Simulation summary

When one NH3 molecule in non-crystalline GeO2 (at one cell's bottleneck, in a ring of 9 Ge and 9 O atoms, centred 2.01 Å from the nearest atom of the undisturbed glass, closest contact H to O 2.07 Å, at the transition state) is calculated with r2SCAN+rVV10 (remark: a learned potential made the glass; a lower path may be missing), the 7th highest harmonic normal-mode frequency of the gas species with the glass network fixed is 620 cm^-1, the 8th highest harmonic normal-mode frequency of the gas species with the glass network fixed is 550 cm^-1, the 9th highest harmonic normal-mode frequency of the gas species with the glass network fixed is 350 cm^-1, the 10th highest harmonic normal-mode frequency of the gas species with the glass network fixed is 200 cm^-1 and the 11th highest harmonic normal-mode frequency of the gas species with the glass network fixed is 190 cm^-1. We ran DFT-PBEsol on the band of the Si-O stretch of O bonded to Si and Y (the higher in wavenumber of 2 such; one mode per cell) at the reacting site before the step Y-O-H* + HfCl4 → Y-O-HfCl3* + HCl (earlier: YCp3 binds at O-H and loses Cp as CpH, then H2O replaces the grafted group's Cp with OH, releasing CpH (twice)) on α-cristobalite SiO2(101) surface with 4.9 single silanol groups per nm² (1.6 nm² cell) (remark: one OH had gained or lost an atom beforehand, which the equation doesn't show) and found that its avg. bond length (stretching bonds) is 1.595 Å. When an ordered monolayer of the phosphonic acid C8H19O3P (R-PO(OH)2 → RPO3* + H2, R = octyl) on (111) face of bare rhodium (3.22 molecules per nm², 1 per cell) is calculated with optB88-vdW on rev-vdW-DF2 geometries (remark: this kind of calculation missed its lab check; such changes were mostly too negative; noisy by about 0.05 eV), the work function change upon coating is -0.79 eV. We ran optB86b-vdW on r2SCAN geometries on vacancy-assisted Na migration in TaN (space group #187) (on Ta's site, paired with a vacancy of Ta) (remark: the same calculation in r2SCAN missed its lab check; a structure wasn't relaxed in its final electronic state) and found that its E_a for diffusion at constant c_v is 2.15 eV. When the reaction GeH3SiH3(g) → GeH3* + SiH3* (dissociative adsorption; the two halves go to facing atoms of two dimer rows) at whichever two nearby dimer atoms give the lowest path (bare Ge and bare Ge) on clean Ge(001)-(2×1) (2.56 nm² cell) is calculated with transition-state theory on RPBE//r2SCAN+rVV10 (remark: r2SCAN+rVV10 missed its lab check on barriers), the base-10 logarithm of the per-site rate (s⁻¹, per free site) of barrier crossing from the gas at 1 Torr and 300 °C is -7.7, the base-10 logarithm of the per-site rate (s⁻¹, per free site) of barrier crossing from the gas at 1 Torr and 400 °C is -6.3 and the base-10 logarithm of the per-site rate (s⁻¹, per free site) of barrier crossing from the gas at 1 Torr and 500 °C is -5.3. We ran DFT-r2SCAN on a free-standing (110) slab, 1.27 nm thick, of Al3Zr (space group #139) (D023 structure, 9 atomic layers, both faces Al-terminated, 300 K, current along [1-10]) (remark: not checked against measurements) and found that its conductance per unit width in the ballistic limit (Fermi energy shifted by -0.2 eV) is 4.75 G₀/nm, its conductance per unit width in the ballistic limit (Fermi energy shifted by -0.1 eV) is 4.37 G₀/nm, its conductance per unit width in the ballistic limit (Fermi energy shifted by +0.1 eV) is 4.41 G₀/nm and its conductance per unit width in the ballistic limit (Fermi energy shifted by +0.2 eV) is 5.05 G₀/nm. When GaSb (space group F-43m) (under a constant hydrostatic tension of 2 GPa, in tension along [100], other stresses relaxed, stress and strain counted from the hydrostatic state) is calculated with DFT-r2SCAN, the Ga-Sb bond length (most elongated bond of this type) under a tensile strain of 0% is 2.694 Å, the Ga-Sb bond length (most elongated bond of this type) under a tensile strain of 1% is 2.699 Å, the Ga-Sb bond length (most elongated bond of this type) under a tensile strain of 2.5% is 2.705 Å, the Ga-Sb bond length (most elongated bond of this type) under a tensile strain of 5% is 2.719 Å, the Ga-Sb bond length (most elongated bond of this type) under a tensile strain of 7.5% is 2.735 Å and the Ga-Sb bond length (most elongated bond of this type) under a tensile strain of 10% is 2.752 Å. When a Ga atom (neighbours O at 1.89, 1.91, 1.94, 1.94 and 2.19 Å; nearest metal Ga at 3.05 Å) in In-Ga-Zn oxide (amorphous, 2:3:1 metal atomic ratio) (defect-free, quenched sample 5) is calculated with r2SCAN ΔSCF (remark: not checked against measurements; a learned potential made the glass), the Ga 2p chemical shift in binding energy, referenced to the average of all Ga sites in the defect-free film is 0.28 eV. We ran transition-state theory on rev-vdW-DF2 on a single Sb atom adsorbed on graphene (remark: the same calculation in r2SCAN+rVV10 missed its lab check on barriers; a barrier under about 0.01 eV isn't resolved; the search for paths was incomplete; the prefactor is assumed, and may be tenfold off; only a scale, as the barrier is under 3 kT) and found that its Γ_hop per path in the easiest direction at 25 °C is 6e+12 s⁻¹, its Γ_hop per path in the easiest direction at 100 °C is 7.5e+12 s⁻¹, its Γ_hop per path in the easiest direction at 250 °C is 1.1e+13 s⁻¹ and its Γ_hop per path in the easiest direction at 400 °C is 1.4e+13 s⁻¹. When the recoil ejection of CuH from the surface of initially bare Cu(111), then modified (added H: 4.6 per nm²) (kick along the outward normal to the group CuH as a whole with ligands that it shared with its neighbours, which has 9 Cu-Cu, 1 Cu-H and 2 H-Cu bonds to the surface and whose Cu lies 0.91 Å below the highest atom, 0.66 nm² cell at 0 K, one trajectory after a recoil of 5.276 eV) is calculated with r2SCAN molecular dynamics, the maximum atomic displacement in the slab as the CuH clears the surface is 1.07 Å. When palladium impurity atoms dissolved in Ru2Al3 (space group #139) (rich limits set by the pure elements or spontaneous vacancies, ignoring other compounds) is calculated with optB86b-vdW on r2SCAN geometries (remark: the same calculation in r2SCAN missed its lab check; this route is in doubt), the Q (V_Ru mechanism, equilibrium, Ru-rich, from the most stable site) is 5.40 eV, the Q (V_Al mechanism, equilibrium, Ru-rich, from the most stable site) is 3.43 eV, the Q (V_Ru mechanism, equilibrium, Al-rich, from the most stable site) is 3.73 eV and the Q (V_Al mechanism, equilibrium, Al-rich, from the most stable site) is 7.34 eV. When the homogeneous gas-phase protolytic reaction between Al(C2H5)2Cl and HCl producing Al(C2H5)Cl2 and C2H6 is calculated with PBE0-D3(BJ)//ωB97X-D3(BJ), the ΔH_rxn at 298 K is -164.7 kJ mol⁻¹. When the ligand transfer O* + BF3 → O-BF2* + F*, which hands F to a top Y atom (originally bonded to 5 O) on Y2O3 (bixbyite), (111) surface, no adsorbates (1.94 nm² cell) is calculated with RPBE//r2SCAN+rVV10 (remark: not checked against measurements; the ligand ends on another atom), the intrinsic activation energy (relative to the adsorbed reactant) is 0.39 eV, the apparent activation barrier relative to the separated reactants is -1.60 eV and the reverse reaction barrier is 0.58 eV. When the reaction Ti(N(CH3)2)2Cl2* → Ti(N(CH3)2)2Cl* + Cl* on Al-terminated Al3Ti(110) precovered with 17.1 Al per nm² (1.4 nm² cell) is calculated with optB88-vdW//rev-vdW-DF2 (remark: the same calculation in rev-vdW-DF2 missed its lab check on clean surfaces' barriers), the activation energy (E_a) relative to the adsorbed reactant state is 0.32 eV, the E_TS relative to the gas-phase reactant is -0.65 eV and the transition-state energy relative to that on the clean surface, both referenced to the gas phase is 1.07 eV. We ran rev-vdW-DF2 on r2SCAN+rVV10 geometries on the reaction Ge-Se + H2S → Ge-SH + H-Se of one molecule with one Ge-Se bond in non-crystalline GeSe2 (at one 2.44 Å bond picked for a low transition state, with the attacked Ge bonded to 2 Se, and the leaving Se to 2 Ge at an angle of 94° to the bond) (remark: barely checked against measurements; a learned potential made the glass; probably about 0.2 eV too low, to judge by coupled cluster on molecules; the attacked bond doesn't fully break) and found that its TS energy (relative to the isolated molecule and bare glass) is 0.45 eV and its E_a (from the molecule's lowest state next to the bond) is 0.57 eV. We ran r2SCAN on HSE06 geometries on Os(Ti) in rutile (TiO2) (charge 0, spin 1, about D2h symmetry, nucleus: Os with 6 O at 1.95 to 2.01 Å, part of the defect and with the most spin) and found that its net unpaired spin inside the atomic Voronoi polyhedron is 1.352 electrons.